DFT results

crystal, symmetry, case, functional, remark, result
ordered Hf0.5Zr0.5N, "P-6m2, hexagonal", -2.4% biaxial strain parallel to (0001), PET-MAD-S 1.6 (machine-learned potential), -, softest optical mode frequency at q = 0 (negative if unstable) 167.2 cm⁻¹
PtTiSi, "Pnma, orthorhombic", -0.8% biaxial strain parallel to (001), PET-OMAD-S (machine-learned potential), -, softest optical mode frequency at q = 0 (negative if unstable) 80.81 cm⁻¹
GaScAs2O8, "P-4, tetragonal", -, MACE-MPA-0 (machine-learned potential), -, softest optical mode frequency at q = 0 (negative if unstable) 27.98 cm⁻¹
TaCr2MoCN3, P3m1, -, SevenNet-l3i5 (machine-learned potential), -, softest optical mode frequency at q = 0 (negative if unstable) 36.63 cm⁻¹
NbZr2Ge6, "C222, orthorhombic", -, PET-OMat-S (machine-learned potential), -, softest optical mode frequency at q = 0 (negative if unstable) 83.58 cm⁻¹
ordered SnS0.5Te0.5, "P4/mmm, tetragonal", -, PBE, -, softest optical mode frequency at q = 0 (negative if unstable) -112.8 cm⁻¹
coesite (silicon(IV) oxide), -, -4.5% biaxial strain parallel to (001), non-SCC DFTB (tight binding), -, softest optical mode frequency at q = 0 (negative if unstable) 93.27 cm⁻¹
Mg3ZnO4, Pm-3m, +2% biaxial strain in the (001) plane, r2SCAN, doubtful, softest optical mode frequency at q = 0 (negative if unstable) 185.4 cm⁻¹
Ga6N5As, P3m1, -, MACE-MPA-0 (machine-learned potential), -, softest optical mode frequency at q = 0 (negative if unstable) 44.68 cm⁻¹
ZrSSe, -, 2D sheet, PET-MAD-S 1.6 (machine-learned potential), -, softest optical mode frequency at q = 0 (negative if unstable) 56.53 cm⁻¹
BiBa2SbO6, "R-3, rhombohedral", +1.6% biaxial strain parallel to (10-10), WC, -, softest optical mode frequency at q = 0 (negative if unstable) 52.43 cm⁻¹
Sn3C2Ge, P3m1, -, PET-OMAD-S (machine-learned potential), -, softest optical mode frequency at q = 0 (negative if unstable) 52.52 cm⁻¹
hcp palladium, -, -, r2SCAN, -, softest optical mode frequency at q = 0 (negative if unstable) 62.60 cm⁻¹
Ba2SrO3, P-3m1, at 3 GPa, PBE, -, softest optical mode frequency at q = 0 (negative if unstable) 61.54 cm⁻¹; average ε∞ 4.178
elemental silicon-XII, -, "(0001)-plane biaxial strain: +2%, cell clamped out of plane", PBEsol, -, softest optical mode frequency at q = 0 (negative if unstable) 127.8 cm⁻¹
Ge2ZrSnO6, Fm-3m, -, MACE-MPA-0 (machine-learned potential), -, softest optical mode frequency at q = 0 (negative if unstable) -261.8 cm⁻¹